Q: What does DFT-r2SCAN give for a slab model of the (111) surface of TiAl3 (slab thickness of about 9 Å)?
A: The density of states within about 0.2 eV of the Fermi level is 0.373 states/eV per atom.

Q: What does DFT-r2SCAN give for the (010) surface of In5Al (Cmmm) (13.2 Å film)?
A: The work function is 4.28 eV.

Task: estimate the DFT-HSE06 result for YbZnSn (P6_3mc, #186) (remark: doubtful: it includes the strain energy of another functional's geometry).
Answer: formation energy -0.54 eV/atom

Task: estimate the HSE06+D3(BJ) result for a sheet of MnS2O6F2 (P-3) (1 layer).
Answer: mean electron effective mass 0.63 m_e

Q: What does DFT-HSE06 give for W substituting for Mo in Zr2MoRh (P4/mmm) (1 in 8) (remark: doubtful: it includes the strain energy of another functional's geometry)?
A: The substitution energy is 0.39 eV.

Q: What does DFT-PBEsol give for a TiVC(100) slab (I-4m2, #119) (4.1 Å thick film)?
A: The surface energy is 2.23 J/m2.

Task: estimate the DFT-HSE06 result for the (10-11) surface of SrMg2P2O8 (P-3) (7.8 Å film).
Answer: electron affinity 1.55 eV

Task: estimate the DFT-r2SCAN result for CuAgGaAlTe4 (C2, #5).
Answer: energy of mixing from Cu2GaAlTe4 and Ag2GaAlTe4 in the I-42m structure 3.554 meV/atom

Task: estimate the MACE-MPA-0 (machine-learned potential) result for Pt2Co4Ni3IrAl10 (Cm, #8).
Answer: formation energy -0.70 eV/atom

Task: estimate the DFT-r2SCAN result for Zr_La (15-fold site) in LaPtSn2 (P2_1/m, #11) (on 1 of 8 sublattice sites).
Answer: substitution energy 1.77 eV

Task: estimate the optB88-vdW result for TiNb2Mo2Co (I4/mmm, #139).
Answer: density of states within about 0.4 eV of the Fermi level 0.880 states/eV per atom

Task: estimate the MACE-MPA-0 (machine-learned potential) result for Pd_Ni⁰ (site 2 of 7) in CoPdNi10 (Imm2, #44) (relative to the pure elements, supercell of 36 atoms).
Answer: formation energy 0.19 eV

Q: What does DFT-r2SCAN give for the (001) surface of NpSi (Cmcm) (17.0 Å film)?
A: The density of states within about 0.2 eV of the Fermi level is 1.765 states/eV per atom.

Q: What does RS-DDH give for N_C⁰ (3-fold site) in K3CuC4N4 (R3c, #161) (24-atom simulation cell)?
A: The theoretical gap between filled and empty levels is 4.313 eV, the net spin moment of the cell is 1 μB and the largest spin moment on one atom is 0.201 μB.

Task: estimate the optPBE-vdW result for a Sc7Co2Se2(010) slab (Imm2, #44) (20.7 Å thick film) (remark: doubtful: it includes the strain energy of another functional's geometry).
Answer: surface energy 1.83 J/m2

Q: What does r2SCAN+rVV10 give for Mg6AlO8 (Fm-3m, #225)?
A: The density of states within about 0.4 eV of the Fermi level is 0.555 states/eV per atom.

Q: What does PET-OMAD-S (machine-learned potential) give for a CdZn4Se4Te(100) slab (I-4m2, #119) (8.2 Å thick film)?
A: The surface energy is 0.34 J/m2.

Task: estimate the HSEsol result for a free-standing 2D crystal of MgSnSi2O6 (remark: doubtful).
Answer: electron affinity 0.68 eV

Q: What does DFT-PBEsol give for a slab model of the (110) surface of Y5Te (about 13 Å thick, with scandium in place of the outermost yttrium)?
A: The mean distance to the nearest neighbour is 3.174 Å, the height between the outermost atoms is 11.07 Å and the distance from a replaced site to the nearest atom of the rest of the film is 2.920 Å.

Q: What does DFT-HSE06 give for the (11-20) surface of SrPtWO6 (P312) (5.2 Å film) (remark: doubtful: a missing or small moment may come from starting with too little spin, or none)?
A: The theoretical band gap is 1.56 eV.

Q: What does DFT-HSE06 give for a BaMnP(100) slab (P4/nmm, #129) (3.8 Å thick film) (remark: doubtful)?
A: The work function is 3.16 eV.

Task: estimate the DFT-PBEsol result for Ti4MnCo5 (P4/mmm).
Answer: formation energy -0.34 eV/atom

Q: What does DFT-PBEsol give for H_i⁰ in FrLiPo (P4/nmm, #129) (24-atom simulation cell) (remark: doubtful: the moment doesn't fit the electron count, so bands are partly filled on this k-mesh)?
A: The net spin moment of the cell is 0.811 μB and the largest spin moment on one atom is 0.326 μB.

Q: What does DFT (LDA) give for Nb_Hf in Hf2TiS2Se4 (P-3m1, #164) (on 1 of 8 sublattice sites) (remark: doubtful: it includes the strain energy of another functional's geometry)?
A: The substitution energy is 1.53 eV.

Q: What does DFT-PBEsol give for TaWMoP3 (R3)?
A: The density of states within about 0.4 eV of the Fermi level is 0.443 states/eV per atom.

Task: estimate the GW (G0W0 from r2SCAN) result for Zn6Se4TeS (C222, #21).
Answer: theoretical band gap 2.54 eV

Task: estimate the DFT-HSE06 result for a BaAlSiF(100) slab (P4/nmm, #129) (8.4 Å thick film).
Answer: theoretical smallest direct gap 0.509 eV

Task: estimate the HISS result for an In2Al3P4Sb(010) slab (Cm, #8) (6.1 Å thick film).
Answer: theoretical smallest direct gap 1.403 eV

As measured, CsMo3Te3 (P63/m) has a = 10.08, c = 4.6 Å.
Q: What does DFT-r2SCAN give for CsMo3Te3 (P6_3/m, #176)?
A: The lattice constant a is 10.34 Å, the lattice constant c is 4.608 Å, the density is 6.259 g/cm³, the mean distance to the nearest neighbour is 2.903 Å and the shortest distance between two atoms is 2.638 Å.

Task: estimate the DFT-HSE06 result for a Rh2InP(100) slab (Pmmn, #59) (5.3 Å thick film).
Answer: work function 4.75 eV

Task: estimate the DFT-r2SCAN result for Y_La (8-fold site) in SrMg4La5 (P4/mmm, #123) (on 1 of 20 sublattice sites).
Answer: substitution energy 0.01 eV

Q: What does DFT-r2SCAN give for a neutral Hf-on-Zr antisite in HfZrGe2As2 (P4mm) (24-atom cell)?
A: The mean outward shift of the defect site's first shell of neighbours is -0.011 Å and the largest shift of a host atom is 0.021 Å.